Computed values

Compound & Symmetry & Case & Method & Remark & net magnetic moment μ [μB per atom] & experiment \\
\hline
CoSi₂N₂S₂ & C2/m, No. 12 & external pressure of 2 GPa & HSEsol & - & 0.14 & - \\
PtCo3Ge2 & P4mm & - & DFT (r2SCAN) & - & 0.51 & - \\
L12 CrPd₃ & Pm3̄m, No. 221 & under +6.75% shear between [110] and [001] & BLYP & not the ground state & 0.78 & - \\
MoSn₂Se₆ & C2/m, No. 12 & - & rVV10 & - & 0.07 & - \\
ScTi & P6̄m2, No. 187 & 3/3 superlattice & hybrid DFT (HSE06) & - & 0.28 & - \\
LaMnSbO6 & P312 & -3% biaxial strain in the (10-10) plane, other dimensions held & mTASK & - & 0.33 & - \\
CoNiCu & P3m1 & - & PBEsol+SOC & - & 0.71 & - \\
NiPtAl₂ & Fm3̄m, No. 225 & lattice fixed to that of NiCuAl₂ & rSCAN & - & 0.00 & - \\
Ba₂CuTeO₆ & I4/mmm, No. 139 & - & DFT (LDA) & - & 0.06 & - \\
BaEu4Cd & P4/mmm & - & hybrid DFT (HSE06) & doubtful: it relaxed to a cell whose proportions differ from the given one's by over 8% & 5.11 & - \\
FePtO₃ & R3̄, No. 148 & - & PBEsol+SOC & not the ground state & 0.00 & - \\
BaIrSiO₆ & P312, No. 149 & uniaxially strained by +2% along [112̄0] & DFT (r2SCAN) & - & 0.32 & - \\
Ag₂Fe₂SeTe₃ & C2, No. 5 & - & hybrid DFT (HSE06) & not the ground state & 1.08 & - \\
MnIn4 & Im-3m & - & DFT-PBEsol & - & 0.00 & - \\
CdMnSn & P4/nmm & - & HISS & not the ground state & 0.00 & - \\
Ba₂LaFeO₆ & Fm3̄m, No. 225 & - & DFT-PBEsol & not the ground state & 0.30 & - \\
CoAg₂SnSe₄ & I4̄, No. 82 & - & hybrid DFT (HSE06) & not the ground state & 0.38 & - \\
LaBiTiAlO₆ & R3, No. 146 & - & HSE03 & - & 0.10 & - \\
MnCuZn6 & P4/mmm & +1% biaxial strain in the (001) plane & hybrid DFT (HSE06) & - & 0.48 & - \\
Y₂CrN & R3̄m, No. 166 & biaxially strained by +3% in the (0001) plane, cell otherwise fixed & DFT (r2SCAN) & - & 0.78 & - \\
antiperovskite Mn4N & Pm-3m & - & HSE03 & - & 3.08 & saturation moment per atom = 0.192 μB (0 K) \\
TaIrTiAl & F4̄3m, No. 216 & - & r2SCAN+SOC & not the ground state & 0.73 & - \\
NbCr₂ & Fd3̄m, No. 227 & lattice fixed to that of VCr₂ & MS2 & - & 0.00 & - \\
MoNi₃ & R3̄m, No. 166 & - & DFT (r2SCAN) & - & 0.43 & - \\
FeCo₂AlC & P4/mmm, No. 123 & - & mBEEF & - & 0.76 & - \\
nickel carbodiimide & R3̄m, No. 166 & -1.5% biaxial strain parallel to (0001) & hybrid DFT (HSE06) & - & 0.00 & - \\
MnAl2Te4 & I-42m & +1.12% shear strain between [001] and [110] & DFT (r2SCAN) & - & 0.00 & - \\
CoPd₃ & Pm3̄m, No. 221 & - & r2SCAN+SOC & - & 0.82 & CoPd3 (phase not stated): saturation moment per atom = 0.84 μB \\
BaMn₂PAs & I4mm, No. 107 & - & hybrid DFT (HSE06) & doubtful: it relaxed to a cell whose proportions differ from the given one's by over 8% & 1.98 & - \\
CoNi2Cu & P4/mmm & - & DFT (r2SCAN) & - & 0.77 & - \\
L12 Fe₃Ge & - & -0.8% biaxial strain parallel to (001) & hybrid DFT (HSE06) & - & 2.13 & unstrained Fe3Ge (cubic, Pm-3m): saturation moment per atom = 1.65 μB \\
CrAu₅ & Cmmm, No. 65 & -0.75% biaxial strain parallel to (001) & DFT (r2SCAN) & - & 0.00 & - \\